r2SCAN meta-GGA run on Ta2Nb2CrC5 (space group R-3m), Ti substituting for Ta, 1 in 8 finished: substitution energy E_sub = -0.8 eV
HSE06 hybrid DFT run on La3GeS2 (space group P-3m1) (remark: doubtful: it includes the strain energy of another functional's geometry) finished: ΔEf = -1.9 eV atom⁻¹
r2SCAN meta-GGA run on AlB2-type TaB2 (space group P6/mmm), O substituting for B, 1 in 16 finished: average DOS within approximately ±0.4 eV of the Fermi level = 0.253 states/eV per atom
WC run on CsMnBr3 (space group P63/mmc), neutral Cs vacancy, 30-atom cell (remark: not the ground state) finished: total magnetic moment per cell = 29 μB, maximum spin magnetic moment on a single atom = 4.382 μB
SCAN run on Y3NbO7 (space group C2221) finished: hole conductivity effective mass (directional harmonic mean) = 1.878 m₀
PBEsol+DMFT run on Na2MnSnSe4 (space group I-4, no. 82), tin-site gallium (Ga_{Sn}), 1-in-4 replacement finished: largest local d moment surviving at long times in the paramagnet = 4.664 μB, largest instantaneous d-electron local moment = 4.701 μB
HSE06 hybrid DFT run on Co3Si (space group Cmcm, no. 63) finished: theoretical band-gap energy = 0.0 eV; vs experimental value: Co3Si (phase not stated): band gap 0 eV (metallic, no gap)
PET-OMat-S (machine-learned potential) run on C15 NbCo2 (space group Fd-3m), Cd substituting for Nb, 1 in 8 finished: substitution energy E_sub = 0.9 eV
HSE12s run on Ta2Sn3S2Se8 (space group P3m1, no. 156) finished: average DOS within approximately ±0.4 eV of the Fermi level = 0.269 states/eV per atom
SevenNet-0 (machine-learned potential) run on MoPt2Ge3 (space group Pmc21, no. 26), neutral germanium-site vacancy (V_{Ge}) (next to 2 Ge, 2 Mo and 4 Pt), 24-atom supercell, referenced to the pure elements (remark: doubtful: it relaxed to a cell whose proportions differ from the given one's by over 8%) finished: formation energy = 1.4 eV
DD-RSH-CAM run on BaZrO3 (space group I4/mcm, no. 140), zirconium-site lithium (Li_{Zr}), 1-in-6 replacement finished: theoretical energy of the lowest unoccupied state relative to the highest occupied state = 0.000 eV, total magnetic moment per cell = 3 μB, maximum spin magnetic moment on a single atom = 0.666 μB
WC run on La2AgCu3Al4 (space group P-4m2, no. 115), neutral antisite copper on the aluminum sublattice (Cu_{Al}) (site 3 of 3), 30-atom supercell, referenced to the pure elements (remark: doubtful: it includes the strain energy of another functional's geometry) finished: formation energy = 1.2 eV